Computed values

Ca5Mg(110) slab in P4/mmm, 11.1 Å film / r2SCAN meta-GGA (remark: doubtful) / density of states within about 0.2 eV of the Fermi energy 1.025 states/eV per atom
W3B2(101) slab in P4/mbm, 5.6 Å film / DFT (PBEsol) / density of states within about 0.2 eV of the Fermi energy 0.550 states/eV per atom
Sc3RuPt2, (10-10)-oriented slab, about 12 Å thick ({211} on the underlying cubic axes) / MS1 / density of states within about 0.2 eV of the Fermi energy 0.501 states/eV per atom
LaInO in P4/nmm, (100) surface, 4.0 Å film / HSE06 hybrid DFT (remark: doubtful) / density of states within about 0.2 eV of the Fermi energy 0.413 states/eV per atom
Co3Ni2Si5(110) slab in P4/mmm, 7.9 Å film / DFT-LDA / density of states within about 0.2 eV of the Fermi energy 0.588 states/eV per atom
Sr3Pd2Ge4, (110)-oriented slab, about 8 Å thick (on the ordered crystal's own axes) / vdW-DF3-opt2 / density of states within about 0.2 eV of the Fermi energy 0.622 states/eV per atom
Pu2Ni2Sn(100) slab in P4/mbm, 7.0 Å film / DFT (PBEsol) (remark: not the ground state) / density of states within about 0.2 eV of the Fermi energy 3.309 states/eV per atom / spin polarization P close to the Fermi level 88.33 % / maximum local spin moment 4.966 μ_B
Fe2CoPdNi2 in C2/m, (100) surface, 7.5 Å film / r2SCAN meta-GGA / density of states within about 0.2 eV of the Fermi energy 0.769 states/eV per atom / spin polarization P close to the Fermi level -58.28 % / maximum local spin moment 3.240 μ_B
MoIr2, (001)-oriented slab, about 11 Å thick ({0001} on the underlying hexagonal axes), with Rh for the outermost Ir / DFT (PBEsol) / density of states within about 0.2 eV of the Fermi energy 0.983 states/eV per atom
Ca2Mg4Zn, (0001) film, about 15 Å thick (on the ordered crystal's own axes) / DFT (PBEsol) / density of states within about 0.2 eV of the Fermi energy 0.727 states/eV per atom
Au3Ag2In in Pmmn, (100) surface, 4.8 Å film / r²SCAN+SOC (remark: doubtful) / density of states within about 0.2 eV of the Fermi energy 0.430 states/eV per atom
V2CuGa(001) slab in P2_1/m, 8.3 Å film / HISS / density of states within about 0.2 eV of the Fermi energy 0.634 states/eV per atom
Zr2ZnC in Cmcm, (001) surface, 6.8 Å film / BEEF-vdW / density of states within about 0.2 eV of the Fermi energy 0.545 states/eV per atom
GeSi3C3Sn in Amm2 / optPBE-vdW / density of states within about 0.2 eV of the Fermi energy 0.090 states/eV per atom
B2 TmAu / WC / density of states within about 0.2 eV of the Fermi energy 4.163 states/eV per atom / avg. Fermi velocity v_F 1.090 10⁵ m/s / spin polarization P close to the Fermi level -85.08 % / maximum local spin moment 1.355 μ_B
Ga5Al7(100) slab in C2/m, 19.7 Å film / HSE03 (remark: doubtful) / density of states within about 0.2 eV of the Fermi energy 0.351 states/eV per atom
Mg4NiCu(101) slab in P4/mcc, 8.0 Å film / HSE06 hybrid DFT / density of states within about 0.2 eV of the Fermi energy 0.331 states/eV per atom
RhNiCu2(11-20) slab in R-3m, 5.1 Å film / DFT (PBEsol) / density of states within about 0.2 eV of the Fermi energy 1.293 states/eV per atom / spin polarization P close to the Fermi level -50.52 % / maximum local spin moment 0.833 μ_B
V3W2Mo3(100) slab in Immm, 7.7 Å film / r²SCAN+SOC / density of states within about 0.2 eV of the Fermi energy 0.869 states/eV per atom
Sc2Ni6B in Fm-3m / DFT-LDA / density of states within about 0.2 eV of the Fermi energy 0.702 states/eV per atom
Ti5C4O in Immm, (001) surface, 22.8 Å film / DFT (PBEsol) / density of states within about 0.2 eV of the Fermi energy 0.270 states/eV per atom
B19 MoPt(110) slab, 8.1 Å film / HSE06 hybrid DFT / density of states within about 0.2 eV of the Fermi energy 0.590 states/eV per atom
TaCu2Zn3(110) slab in P4/mmm, 8.0 Å film / r2SCAN meta-GGA / density of states within about 0.2 eV of the Fermi energy 0.448 states/eV per atom
LaPd2Ga2 in P4/nmm / WC / density of states within about 0.2 eV of the Fermi energy 0.711 states/eV per atom
Ca3Y in P4/nmm / HISS / density of states within about 0.2 eV of the Fermi energy 0.970 states/eV per atom
Zr2CoGa(100) slab in P2_1/m, 10.2 Å film / DFT (PBEsol) / density of states within about 0.2 eV of the Fermi energy 0.660 states/eV per atom
Fe5Pd7(100) slab in C2/m, 6.6 Å film / DFT-LDA / density of states within about 0.2 eV of the Fermi energy 1.056 states/eV per atom / spin polarization P close to the Fermi level -65.63 % / maximum local spin moment 3.229 μ_B
Sc2Ni2In, (100)-oriented slab, about 7 Å thick (on the ordered crystal's own axes) / r2SCAN meta-GGA / density of states within about 0.2 eV of the Fermi energy 0.646 states/eV per atom
Nb4SnC2S(11-20) slab in P-6m2, 4.9 Å film / DFT (PBEsol) / density of states within about 0.2 eV of the Fermi energy 0.571 states/eV per atom
Sc4Ru2ZnGa in R-3m, (11-20) surface, 9.1 Å film / r2SCAN meta-GGA / density of states within about 0.2 eV of the Fermi energy 0.681 states/eV per atom
Sc5SiSe4 in I4/m / DFT (PBEsol) / density of states within about 0.2 eV of the Fermi energy 0.474 states/eV per atom / shear modulus (VRH average) 51.39 GPa / VRH-averaged elastic modulus E 128.9 GPa / second-order elastic constant C11 180.1 GPa / second-order elastic constant C12 49.74 GPa / second-order elastic constant C13 26.92 GPa
SrAg5In in I-4m2 / vdW-DF-C09 / density of states within about 0.2 eV of the Fermi energy 0.364 states/eV per atom